First-principles data

transition-state theory on r2SCAN+rVV10 predicts that the reaction Ti-O + H2O → Ti-OH + H-O of one molecule with one Ti-O bond in amorphous phase of TiSi2O6 (for a representative 1.79 Å bond between the Ti under attack (bound to 4 O) and the leaving-group O (bound to 1 Si and 1 Ti, bond angle 165°)) (remark: not checked against measurements; a learned potential made the glass; other bonds change too; the search is unsure in glasses with a metal; the attacked bond doesn't fully break; no tunnelling or back reaction) has a log10 of the first-order rate constant in s⁻¹ at 400 °C for a molecule adjacent to the bond of 3.5 and a log10 of the first-order rate constant in s⁻¹ at 900 °C for a molecule adjacent to the bond of 7.5.